With r2SCAN, we obtain for HfGeAs (P4/nmm, no. 129) a ħω_p of 5.21 eV, a Fermi-surface rms average of v$_F$ of 7.84 ×10⁵ m/s, a bulk resistivity × electron mean free path of 15.3 ×10⁻¹⁶ Ω m², a smallest intraband plasma frequency of 2.70 eV, a plasma frequency along the direction where it is highest of 6.09 eV and a ρ$_{0λ}$ along the best axis of 11.5 ×10⁻¹⁶ Ω m².
With r2SCAN, we obtain for LaY$_2$Ag (P4/mmm, no. 123) a ħω_p of 3.30 eV, a Fermi-surface rms average of v$_F$ of 3.09 ×10⁵ m/s, a bulk resistivity × electron mean free path of 15.5 ×10⁻¹⁶ Ω m², a smallest intraband plasma frequency of 2.53 eV, a plasma frequency along the direction where it is highest of 3.62 eV and a ρ$_{0λ}$ along the best axis of 13.5 ×10⁻¹⁶ Ω m².
Calculations on Ca$_3$Si$_4$ (Immm, no. 71) with r2SCAN yield a ħω_p of 3.50 eV, a Fermi-surface rms average of v$_F$ of 4.75 ×10⁵ m/s, a bulk resistivity × electron mean free path of 20.0 ×10⁻¹⁶ Ω m², a smallest intraband plasma frequency of 2.70 eV, a plasma frequency along the direction where it is highest of 4.63 eV and a ρ$_{0λ}$ along the best axis of 12.5 ×10⁻¹⁶ Ω m².
Calculations on Pd6Zn5Si (Immm) with r2SCAN yield a ħω_p of 5.90 eV, a Fermi-surface rms average of v$_F$ of 7.30 ×10⁵ m/s, a bulk resistivity × electron mean free path of 11.9 ×10⁻¹⁶ Ω m², a smallest intraband plasma frequency of 5.01 eV, a plasma frequency along the direction where it is highest of 6.79 eV and a ρ$_{0λ}$ along the best axis of 9.61 ×10⁻¹⁶ Ω m².